We ran SevenNet-0+D3(BJ) (machine-learned potential) on an isolated sheet of W3S4Te2 in Cm (1L) and found that its cleavage energy Ecl is 0.6 J/m².

When MoCo3Al2 in P4/mmm is calculated with PET-OMat-S (machine-learned potential), the enthalpy of formation is -0.4 eV per atom.

We ran r²SCAN+D3(BJ) on a substitutional Mo impurity at the Ag site (MoAg) in chalcopyrite AgAlTe2 (1/8 substitution) and found that its substitutional energy is 2.8 eV.

When a substitutional Pt impurity at the Pd site (Pt_Pd) in VPd2Ag in P4/mmm (1/16 substitution) is calculated with MS-B86bl (remark: doubtful: it includes the strain energy of another functional's geometry), the substitutional energy is -0.4 eV.

When Zr6C2N3O in C2/m is calculated with BEEF-vdW, the calculated band gap is 0.0 eV.

When CaSn2Br6 in C2/m is calculated with rVV10, the a is 14.60 Å, the lattice parameter b is 4.310 Å, the cell length c is 9.680 Å, the ρ is 4.157 g cm⁻³, the mean nearest-neighbour distance is 2.947 Å and the lattice parameter β (conventional cell) is 96.93 °.

We ran DFT-r2SCAN on a substitutional Ge impurity at the In site (GeIn) in LaZn2In in Pmma (1/8 substitution) and found that its a is 5.366 Å, its lattice parameter b is 4.244 Å, its cell length c is 7.754 Å, its average distance from the dopant site to its 4 nearest neighbors is 2.739 Å and its lattice volume change on a per-atom basis is -0.998 %.

When the (311) surface plane of NiGe2 in Fm-3m (t_film = 8.5 Å) is calculated with DFT-r2SCAN, the DOS within ~0.2 eV of EF is 0.386 states/eV per atom.

When a (11-20) film of Ti2O3 (about 8 Å thick) is calculated with DFT-HSE06 (remark: doubtful), the conduction band minimum below the vacuum level is 3.5 eV.

We ran DFT-PBEsol on a neutral Mo-site vacancy (VMo) (next to 8 Mo) in TaMo2 in P-3m1 (36-atom simulation cell) and found that its DOS within ~0.4 eV of EF is 0.665 states/eV per atom.

We ran LAK on La2PdAgSb4 in P-4m2 and found that its DOS within ~0.4 eV of EF is 0.506 states/eV per atom.

We ran DFT (LDA) on PdPtSn in P2_1/m and found that its calculated band gap is 0.0 eV.